trigonal Al4AsB2P5 (space group P3m1) (+1.5% (0001) biaxial strain, out-of-plane dimension fixed) was studied in AM05, where its calculated minimum direct band gap equals 0.577 eV.